First-principles data

Ni by LAK → N(E) within ~0.2 eV of EF 1.171 states/eV per atom, average electron speed at the Fermi level 3.628 10⁵ m/s, spin polarisation near the Fermi level -78.14 %, Voigt–Reuss–Hill shear modulus 107.5 GPa, VRH Young's modulus 274.3 GPa, C11 296.2 GPa [measured: shear modulus = 73 GPa (approximate, sample dependent), Young's modulus = 210 GPa (fcc), C11 = 246.5 GPa (fcc)]
CuZr (space group Pm-3m), -1.6% uniaxial strain along [110] by r2SCAN → N(E) within ~0.2 eV of EF 1.328 states/eV per atom, average electron speed at the Fermi level 3.050 10⁵ m/s
Al2NaAs2 (space group R-3m), on the lattice of NaSn2As2 by optB88-vdW → N(E) within ~0.2 eV of EF 0.292 states/eV per atom
ReSTe (space group R3m) by r2SCAN+rVV10 → N(E) within ~0.2 eV of EF 0.724 states/eV per atom, average electron speed at the Fermi level 3.321 10⁵ m/s
CuPt (space group Cmmm), on the lattice of NiCu by rev-vdW-DF2 → N(E) within ~0.2 eV of EF 0.329 states/eV per atom, average electron speed at the Fermi level 9.116 10⁵ m/s
VNb (space group Cmmm), +0.75% shear strain between [100] and [001] by PBE → N(E) within ~0.2 eV of EF 1.604 states/eV per atom, average electron speed at the Fermi level 3.991 10⁵ m/s, ΔE vs. the undeformed cell 0.002 meV per atom, shear stress τ 0.018 GPa
Nb2W3C2N3 (space group P-6m2), -1% biaxial strain in the (0001) plane by PBEsol → N(E) within ~0.2 eV of EF 0.270 states/eV per atom
rutile NbO2 (space group P42/mnm) by PBE → N(E) within ~0.2 eV of EF 0.525 states/eV per atom
NiRu (space group P4/mmm) by r2SCAN → N(E) within ~0.2 eV of EF 1.181 states/eV per atom, average electron speed at the Fermi level 4.285 10⁵ m/s
Pb3Ge2Si (space group P3m1), at 0.5 GPa by PBE+D3(BJ) → N(E) within ~0.2 eV of EF 0.147 states/eV per atom
hcp Y by LDA → N(E) within ~0.2 eV of EF 1.903 states/eV per atom
Nb2TaN3 (space group Amm2) by RPBE (remark: doubtful) → N(E) within ~0.2 eV of EF 0.080 states/eV per atom
SiC (space group P-6m2) by PBEsol+D3 → N(E) within ~0.2 eV of EF 0.273 states/eV per atom, average electron speed at the Fermi level 11.18 10⁵ m/s
ordered Zr0.75Ti0.25Si (space group Pm), -3% uniaxial strain along [010] by PBEsol → N(E) within ~0.2 eV of EF 0.300 states/eV per atom, ΔE vs. the undeformed cell 9.826 meV per atom, σ_uniaxial (tensile > 0) -6.070 GPa
PtIrTi2Si4 (space group Pm), +3% biaxial strain in the (100) plane, other dimensions held by PBE → N(E) within ~0.2 eV of EF 0.480 states/eV per atom
Ni3Cu3Sn2 (space group Pm), -1% uniaxial strain along [100] by PBE → N(E) within ~0.2 eV of EF 0.490 states/eV per atom, ΔE vs. the undeformed cell 0.365 meV per atom, σ_uniaxial (tensile > 0) -0.862 GPa